{"formula": "clean m-HfO2(001)", "case": "F atom (in C4F4; bonded to C; F-C 1.30 Å) of reacted hexafluorobutadiene (split into C4F4 (on Hf and O) and 2 × F (on Hf)), θ = 0.95 nm⁻²", "xc": "r2SCAN on r2SCAN+rVV10 geometries", "remark": "the surface is metastable, as it has a lower form; other products may be lower", "Bader atomic charge q(F) in the electronic ground state [e]": -0.63, "final-state partial charge on F from Bader analysis, including the charge of the core hole [e]": 0.07, "gain in QTAIM electron population of the adsorbate due to the core hole (exaggerates the charge transfer)": 0.36}
{"formula": "Al2O3(0001) (α phase, clean surface)", "case": "F atom (bonded to S; F-S 1.60 Å) of intact adsorbed SF4, θ = 0.73 nm⁻²", "xc": "r2SCAN on r2SCAN+rVV10 geometries", "remark": "partly dissociated, with a bond stretched by over 18%; at best metastable, as a reacted form is lower", "Bader atomic charge q(F) in the electronic ground state [e]": -0.63}